Simulation summary

formula; symmetry; system; theory; remark; result
B2 CoSi; -; biaxial ε_∥ = -4.5%, (001) plane; WC; -; calculated band gap E_g 0.00 eV
CoNi4; I4/mmm; -; TASK; -; "density of electronic states g(E) within roughly 0.2 eV on either side of the Fermi level 1.148 states/eV per atom; spin polarization around the Fermi energy -79.72 %; max. atomic spin moment m_s 1.945 μB"
trigonal MoCoGaC; P-3m1, no. 164; -; PET-OMat-S (machine-learned potential); -; lowest zone-center optical phonon frequency (negative if imaginary) 71.78 cm^-1
orthorhombic Mg2In4AlZnSn4; I222, no. 23; biaxial ε_∥ = -1%, (010) plane; HSE06; doubtful; energy difference ΔE with respect to the unstrained lattice 1.564 meV atom⁻¹
tetragonal LaAsO4; I41/amd, no. 141; biaxial ε_∥ = -3%, (001) plane; r²SCAN; -; mean atomic volume 14.4 A^3/atom
tetragonal Ni4Ag3; I4/mmm, no. 139; -; LDA; -; net spin moment 0.27 μ_B/atom
C14H4S12; P21; -2.4% uniaxial strain along [100]; HSE06+D3; -; distance from S to its farthest first-shell neighbor 1.752 Å
rhombohedral ScTlS2; R-3m, no. 166; -; PBEsol; -; heat of formation -1.42 eV atom⁻¹
orthorhombic ordered Ta0.5Nb0.5N; Pmm2, no. 25; Pmm2 chemical order, 25% hetero-pairs; MVS; -; density of electronic states g(E) within roughly 0.4 eV on either side of the Fermi level 0.114 states/eV per atom
Ga7PAs4Sb2; R3m; on the lattice of In7PAs4Sb2; PET-MAD-S 1.6 (machine-learned potential); -; bulk elastic modulus 24 GPa
tetragonal ordered Hg0.8Zn0.2Se0.2Te0.8; I-4m2, no. 119; biaxial ε_∥ = +2%, (001) plane; PET-OMAD-S (machine-learned potential); -; mean atomic volume 32.4 A^3/atom
tetragonal Mn5Rh; P4/mmm, no. 123; -; r²SCAN; -; calculated band gap E_g 0.00 eV
tetragonal ordered RuRhCuAl0.5Ga0.5; P4mm, no. 99; -; PBEsol+SOC; -; density of electronic states g(E) within roughly 0.2 eV on either side of the Fermi level 1.234 states/eV per atom
cubic Co7Sn; Fm-3m, no. 225; under uniaxial strain of +2.4% in the [110] direction; LAK; -; "density of electronic states g(E) within roughly 0.2 eV on either side of the Fermi level 0.625 states/eV per atom; spin polarization around the Fermi energy -56.55 %; max. atomic spin moment m_s 2.072 μB"
CsRbI2O6; Pm; -; r²SCAN; -; calculated minimum direct band gap 3.241 eV
tetragonal NaLiWO4; I-4, no. 82; -; HSE06; -; "mass per unit volume 4.008 g/cc; mean nearest-neighbour (NN) spacing 1.894 Å; lattice parameter along the a axis 5.249 Å; lattice parameter c 8.355 Å; ⟨d_NN⟩ (W site, 4-fold coordination) 1.780 Å"
InMn2Rh3; P4/mmm; +1.6% uniaxial strain along [001], other dimensions held; MACE-MPA-0 (machine-learned potential); -; "energy difference ΔE with respect to the unstrained lattice 2.709 meV atom⁻¹; uniaxial stress (tension positive) 3.511 GPa"
rhombohedral Ag9Al5Cd; R3, no. 146; -; r2SCAN+rVV10; -; mean atomic volume 18.2 A^3/atom
triclinic BeCu2ZrS4; P1, no. 1; -; HSE06; -; ΔE vs. I-42m order -22.79 meV atom⁻¹
D019 Ni3Sn; -; under uniaxial strain of +3% in the [11-20] direction; BLYP; -; density of electronic states g(E) within roughly 0.2 eV on either side of the Fermi level 0.628 states/eV per atom
monoclinic AgHg2GaS2Se2; Cm, no. 8; -; HSE06; -; ⟨d_NN⟩ (Hg site, 4-fold coordination) 2.648 Å
BaRuO3; P21/m; on the lattice of SrRuO3; HSE06; -; bulk elastic modulus 203 GPa
monoclinic Hf2TiPd4As4; Pm, no. 6; -; PET-OMAD-S (machine-learned potential); -; heat of formation -0.79 eV atom⁻¹
orthorhombic Cs2Li2RhO4; Immm, no. 71; biaxial ε_∥ = +3%, (001) plane; SCAN+rVV10; -; calculated band gap E_g 0.47 eV
orthorhombic Al4N2AsSb; Pmm2, no. 25; biaxial ε_∥ = +1%, (100) plane; optB88-vdW; -; density of electronic states g(E) within roughly 0.2 eV on either side of the Fermi level 0.213 states/eV per atom
orthorhombic SrHfSe3; Cmcm, no. 63; -; r²SCAN; -; heat of formation -1.81 eV atom⁻¹
rhombohedral CoPtFe5; R3m, no. 160; -; MACE-MPA-0 (machine-learned potential); -; bulk elastic modulus 155 GPa
rhombohedral In7NAs3Sb3; R3m, no. 160; -; MACE-MPA-0 (machine-learned potential); -; heat of formation -0.01 eV atom⁻¹
hexagonal ordered Mo0.5W0.5N; P-6m2, no. 187; at 20 GPa; r²SCAN; -; "lattice parameter along the a axis 2.810 Å; lattice parameter c 17.05 Å; mass per unit volume 13.15 g/cc; mean nearest-neighbour (NN) spacing 2.146 Å; minimum distance from Mo to its nearest neighbors 2.146 Å; distance from Mo to its farthest first-shell neighbor 2.183 Å"
tetragonal V4AlSn; I422, no. 97; -; r²SCAN; -; "second-order elastic constant C33 289.7 GPa; second-order elastic constant C44 31.12 GPa; VRH Poisson's ratio 0.396; longitudinal wave velocity of the polycrystalline aggregate 5.391 km s⁻¹; transverse wave speed c_T in a polycrystalline solid 2.233 km s⁻¹; Debye characteristic temperature from elastic data 300.8 K"
rhombohedral Al5N2PAs2; R3m, no. 160; -; PBEsol; -; heat of formation -0.51 eV atom⁻¹
tetragonal LaCoPtSi2; P4/nmm, no. 129; at the lattice parameters of LaIrPtSi2; r2SCAN+rVV10; -; "density of electronic states g(E) within roughly 0.2 eV on either side of the Fermi level 0.502 states/eV per atom; spin polarization around the Fermi energy 2.52 %; max. atomic spin moment m_s 0.799 μB"